Simulation summary

At the rev-vdW-DF2 level, a neutral vacant carbon site (next to 5 Ta and 1 V) in tetragonal C₃Ta₂V (No. 139) (30-atom supercell) shows a density of states N(E) averaged over approximately EF ± 0.4 eV of 0.458 states/eV per atom.
According to GGA-PBEsol, trigonal AlCNbTi (No. 164) has a density of states N(E) averaged over approximately EF ± 0.4 eV of 0.348 states/eV per atom.